First-principles data

| compound | space group | system | method | remark | result | experimental value |
|---|---|---|---|---|---|---|
| rhombohedral Mn$_{3}$MgLi$_{2}$O$_{8}$ | R-3m | - | DFT (PBEsol) | - | calculated widest DOS gap near the Fermi level E$_{F}$ 0.729 eV; calculated occupied-unoccupied gap 0.729 eV | - |
| rhombohedral Al$_{2}$InN$_{3}$ | R3 | - | HSE06@PBE | - | calculated bandgap energy 3.0 eV | - |
| trigonal Si$_{2}$CGe | P3m1 | (11-20) slab, slab thickness = 5.2 Å | DFT (PBE) | - | electron work function 4.5 eV | - |
| hcp metallic silver | - | (0001) slab, slab thickness = 11.8 Å | DFT (PBE) | - | electron work function 4.5 eV | Ag (Fm-3m): work function = 4.52 eV |
| trigonal zirconium(IV) molybdate | P-3m1 | atomically thin sheet, 1 ML | HSE06@PBE | - | calculated direct gap E$_{g}$,dir 5.180 eV | - |
| α-quartz silicon(IV) oxide | P3$_{1}$21 | (0001) slab, slab thickness = 9.2 Å | PBEsol+D3(BJ) | - | conduction band minimum below the vacuum level 4.9 eV | SiO2 (phase not stated): electron affinity = 0.9 eV |
| orthorhombic Cr$_{2}$AsSb | Pmn2$_{1}$ | (100) slab, slab thickness = 5.5 Å | PET-OMat-S (machine-learned potential) | - | surface energy σ 1.1 J/m^2 | - |
| orthorhombic germanium(IV) selenide | Fdd2 | (010) slab, slab thickness = 21.6 Å | DFT (PBEsol) | - | average distance from each atom to its closest neighbor 2.379 Å; vertical distance between the film's topmost and bottommost nuclei 20.57 Å; smallest interatomic separation 2.361 Å | - |
| Ge3Si | R3m | Bi substituting for Ge (next to 4 Ge), 1 in 21 | DFT (PBE) | doubtful | substitution energy 1.2 eV | - |
| orthorhombic Fe$_{3}$Mn$_{2}$ | Fmmm | - | DFT (r2SCAN) | doubtful: it includes the strain energy of another functional's geometry | heat of formation 0.3 eV per atom | - |
| trigonal Hf$_{3}$SSe$_{2}$Te$_{3}$ | P3m1 | - | r2SCAN+D3(BJ) | - | D(E) averaged from about 0.4 eV below to about 0.4 eV above E$_{F}$ 0.201 states/eV per atom | - |
| monoclinic TiGeN$_{2}$O | Cc | - | DFT (PBEsol) | - | average volume per atom 16 Å3/atom | - |
| monoclinic Mo$_{2}$W$_{2}$S$_{7}$Se | Cm | phosphorus atom occupying a sulfur lattice site ($\mathrm{P_{S}}$) (site 4 of 7), 1/14 substitution | DFT (PBE) | doubtful: it includes the strain energy of another functional's geometry | substitution energy 1.7 eV | - |
| anhydrous lithium hydroxide | - | neutral vacant hydrogen site ($\mathrm{Va_{H}}$) in a sheet, cell size N$_{atoms}$ = 24 | HSE06@PBE | doubtful | conduction band minimum below the vacuum level 3.3 eV | - |
| rhombohedral LaCeH$_{4}$ | R-3m | strontium atom occupying a cerium lattice site ($\mathrm{Sr_{Ce}}$), with 25% strontium | DFT (PBEsol) | - | total spin moment per cell 2.86 Bohr magnetons; highest spin moment of any atom 0.774 Bohr magnetons; D(E) averaged from about 0.4 eV below to about 0.4 eV above E$_{F}$ 0.970 states/eV per atom; electron spin polarization in an energy window around E$_{F}$ 58.53 % | - |
| tetragonal Al$_{5}$Cu$_{4}$Fe | P4/mmm | cobalt atom occupying an iron lattice site ($\mathrm{Co_{Fe}}$), 1/4 substitution | DFT (PBEsol) | - | substitution energy -0.3 eV | - |
| tetragonal Ti$_{2}$CN | P4/mmm | neutral vacant nitrogen site ($\mathrm{Va_{N}}$), cell size N$_{atoms}$ = 32 | DFT (LDA) | - | D(E) averaged from about 0.4 eV below to about 0.4 eV above E$_{F}$ 0.309 states/eV per atom | - |
| MnCoNi6 | P4/mmm | - | MEAM (force field) | - | bulk elastic modulus 186 GPa | - |
| In3PSb2 | Imm2 | - | DFT (PBEsol) | - | average volume per atom 31 Å3/atom | - |
| rhombohedral ScGeSbTe$_{4}$ | R3m | gallium atom occupying a germanium lattice site ($\mathrm{Ga_{Ge}}$), 1/4 substitution | rev-vdW-DF2 | - | lattice parameter a 4.170 Å; c-axis lattice parameter 41.28 Å; ⟨d$_{NN}$⟩ (dopant site, 6-fold coordination) 2.932 Å; relative change in volume per atom -0.693 % | - |
| TiNbO4 | Cmmm | (100) surface, 9.9 Å film | DFT (PBEsol) | - | D(E) averaged from about 0.2 eV below to about 0.2 eV above E$_{F}$ 0.440 states/eV per atom | - |
| Bi2FeAlO6 | R3 | Ru substituting for Fe, 1 in 4 | DFT (PBEsol) | not the ground state | calculated widest DOS gap near the Fermi level E$_{F}$ 0.352 eV; calculated occupied-unoccupied gap 0.000 eV | - |
| orthorhombic NiHfSi$_{2}$ | Pmn2$_{1}$ | (100) slab, slab thickness = 5.8 Å | SevenNet-l3i5 (machine-learned potential) | - | surface energy σ 1.3 J/m^2 | - |
| rhombohedral nickel monoaluminide | R-3m | tin atom occupying an aluminum lattice site ($\mathrm{Sn_{Al}}$), 1/16 substitution | DFT (PBEsol) | - | substitution energy 1.2 eV | - |